r2SCAN gives Al5NiY (P4/mmm) a net magnetic moment μ of 0.0 μB/atom. HSE06 gives AgAl4Ba4O15Y3 (P63mc) a calculated Eg^dir of 4.71 eV. Boltzmann equation in PET-OMat, on a structure that the potential relaxed and DFT didn't gives MnGeB2O6 (P312) (temperature: 300) a mean lattice thermal conductivity κL at room temperature (BTE, machine learning potential) of 8.91 W m-1 K-1, a BTE-calculated κ_latt in the direction of easiest heat flow at room temperature (ML interatomic potential) of 9.67 W m-1 K-1, a lattice thermal conductivity along the least conductive direction at room temperature (BTE, machine-learned potential) of 7.37 W m-1 K-1, a ratio of largest to smallest principal lattice thermal conductivity at room temperature from the phonon Boltzmann equation with a machine-learnt potential of 1.31, a Tr(κL)/3 of the isotope-pure crystal at room temperature from the phonon Boltzmann equation with an ML interatomic potential of 9.05 W m-1 K-1 and a MLIP-predicted mean relative line width of the phonon modes at room temperature from the Peierls-Boltzmann equation of 1.61 %. r2SCAN gives Cr2FO4 (C2/c) a calculated Eg of 1.2 eV. HSE06 gives AlBa2O6Ta (Fm-3m) a mean atomic volume of 13 A^3/atom. PBEsol gives the (101) face of OTiV3 (P4/mmm) an E_surf of 3.1 J/m2. r2SCAN, at 300 K with vibrations predicts that La3AlO6 (Cmc21) has an equilibrium volume at room temperature (r2SCAN + phonons) of 15.73 A^3/atom. HSE06 predicts that AsGeIn2MgP3 (Cm) has an E_form of -0.3 eV per atom. r2SCAN predicts that Hf3O9Y2 (P-1) has an optical dielectric constant of 4.31, a lowest optical phonon frequency at Γ of 82 cm-1, a highest optical phonon frequency for q → 0 including the nonanalytic term of 799 cm-1 and an average frequency ω_avg of the polar lattice vibrations of 174 cm-1. r2SCAN gives BeC4Si4 (R3m) a net magnetic moment μ of 0.0 μB/atom. HSE06 predicts that MgHgAs8 (P21) has a calculated Eg of 0.7 eV. PBEsol gives A15 SbTa3 a bulk modulus B0 of 202 GPa.